Q: What does r2SCAN give for CrSi2O7 [C2]?
A: The density is 2.37 g/cm³, the energy above competing phases is 36 meV/atom and the cohesive energy is 5.72 eV/atom.

Q: What does r2SCAN give for CuSe [F4̄3m]?
A: The density is 5.89 g/cm³, the energy above competing phases is 15 meV/atom, the cohesive energy is 3.40 eV/atom and the states at Fermi level is 0.81 per eV per atom.
In experiments on CuSe (P63/mmc), the cohesive energy is 603 kJ/mol (heats of formation). In experiments on CuSe (klockmannite, P63/mmc), the density is 6.122 g/cm³ (298 K, X-ray density).